* Pb7S3Se4 (C2/m, monoclinic): PBEsol incompressibility 56 GPa
* TiVCoAl (F-43m), (110) surface, 4.2 Å film: r²SCAN magnetization M 1.0 μB per atom
* Na3BrI2 (I4/mmm, tetragonal), (110) surface, 6.3 Å thick film: r²SCAN γ_surf 0.1 J m⁻²
* Ga5InAs3Sb3 (Pmm2, orthorhombic), point defect V_Sb[0] (site 3 of 3), vs. pure elements, 24 atoms/cell: PET-OMat-S+D3(BJ) (machine-learned potential) defect formation enthalpy ΔH_f 2.3 eV
* SrWO4 (C2/c), Rh substituting for W, 1 in 4: r²SCAN calculated largest E_g near the Fermi energy 1.403 eV, calculated HOMO-LUMO energy gap ΔE_HL 0.350 eV
* AuCs5O2Se (P4/mmm, tetragonal), point defect V_Se[0], vs. pure elements, 36 atoms/cell: PET-OMat-S (machine-learned potential) defect formation enthalpy ΔH_f 3.7 eV
* LaAg2Al2 (I4/mmm), Zn substituting for Ag, 1 in 10: r2SCAN+SOC average DOS within approximately ±0.4 eV of the Fermi level 0.540 states/eV per atom
* Zr4SnC2Sb (P-6m2), neutral Zr vacancy (site 1 of 2), 32-atom cell, from the pure elements: r2SCAN+SOC (remark: doubtful) defect formation enthalpy ΔH_f 3.9 eV
* Ga2Cu3Pd4 (P-3m1, trigonal), (10-10) surface, 3.6 Å thick film: r²SCAN (remark: doubtful) work function Φ 4.6 eV
* AuSr2Sb (Fm-3m, cubic), (110) surface, 13.7 Å thick film: r²SCAN ionization energy 3.3 eV
* Ag2ThRb2Se4 (C2/m, monoclinic), point defect Sb_Se (4-fold site), dopant: Sb, 12.5%: r2SCAN+D3(BJ) (remark: doubtful) calculated largest E_g near the Fermi energy 0.915 eV
* NbHf3Sc2N6 (C2/m, monoclinic), point defect Sc_Hf[0] (site 2 of 2), cell size N_atoms = 36: r²SCAN average DOS within approximately ±0.4 eV of the Fermi level 0.253 states/eV per atom
* GaCoZr2 (P21/m, monoclinic), (010) surface, 3.7 Å thick film: LDA average DOS within approximately ±0.2 eV of the Fermi level 1.020 states/eV per atom
* CaSr2AsPO8 (R3m, rhombohedral): PBEsol electron band mass 0.47 m_e
* HgPb2S2I2 (C2/m, monoclinic), (010) surface, 4.4 Å thick film: HSE06 calculated E_gap 3.1 eV
* MnSi2 (I4/mmm), (001) surface, 14.6 Å film: HISS calculated E_gap 0.0 eV
* CaNiGe (P4/nmm), Ga substituting for Ge, 1 in 8: LDA (remark: doubtful: it includes the strain energy of another functional's geometry) ΔE_sub 0.2 eV
* KClF6 (R-3, rhombohedral): r²SCAN formation energy per atom -1.3 eV atom⁻¹
* InAgSbS4 (Imma, orthorhombic), point defect P_S (next to 1 Ag, 1 In and 2 Sb), 1 in every 16 substituted: MS-PBEl (remark: doubtful: it includes the strain energy of another functional's geometry) ΔE_sub 0.8 eV
* SnAu2Cs2S4 (C2/c, monoclinic), point defect Ga_Sn, 1 in every 4 substituted: PBEsol cell spin magnetic moment 0.986 Bohr magnetons
* Sn6Te3Se2 (C2/m, monoclinic): PBEsol (remark: doubtful: the cell and its end members may not have kept one structure) energy of mixing ΔE_mix (reference states: Sn6Se5 and Sn6Te5, both in space group C2/m) -3.083 meV per atom
* Mg2SiTe4 (I-42m, tetragonal), point defect V_Si[0], vs. pure elements, 56 atoms/cell: HSE06 (remark: doubtful: it includes the strain energy of another functional's geometry) defect formation enthalpy ΔH_f 3.3 eV
* Ru2Rh3Pt2 (C2/m): r2SCAN+SOC formation energy per atom 0.0 eV atom⁻¹
* GaAgTe2 (I-42d, tetragonal), point defect Ge_Ga, 1 in every 8 substituted: PBEsol ΔE_sub 1.2 eV
* In3IrCa3Ge2 (P31m, trigonal), point defect Si_Ge, 1 in every 6 substituted: r²SCAN lattice parameter along the a axis 7.322 Å, c lattice constant 4.399 Å, average distance from the dopant site to its 9 nearest neighbors 3.012 Å, relative change in mean atomic volume -0.289 %
* Zn3Cu2Sc3 (P-62m, hexagonal), point defect He_i[0], cell size N_atoms = 24: PBEsol average DOS within approximately ±0.4 eV of the Fermi level 0.722 states/eV per atom
* NbWMo2Se8 (Cm), neutral Se vacancy (site 4 of 8), 24-atom cell: r2SCAN+rVV10 average DOS within approximately ±0.4 eV of the Fermi level 0.376 states/eV per atom
* VNb3Ti4N8 (Cm, monoclinic), point defect Mo_Ti (site 3 of 4), 1 in every 12 substituted: r²SCAN ΔE_sub 3.4 eV
* Pd5Pt2 (C2/m, monoclinic), (001) surface, 6.1 Å thick film: PBEsol calculated E_gap 0.0 eV
* HgCd4S4Se (Cm, monoclinic), point defect V_S[0] (site 1 of 4), vs. pure elements, 30 atoms/cell: SG4 defect formation enthalpy ΔH_f 2.5 eV
* ordered Sn0.6Ge0.4 (C2, monoclinic), point defect As_Sn (site 1 of 6), 1 in every 18 substituted: PET-OMat-S (machine-learned potential) ΔE_sub 0.1 eV
* WTaZr3C5 (R3m, rhombohedral), point defect Hf_Zr (site 3 of 3), 1 in every 12 substituted: HSE06 (remark: doubtful: the result may have an error that comes from the set-up or the analysis) ΔE_sub -0.5 eV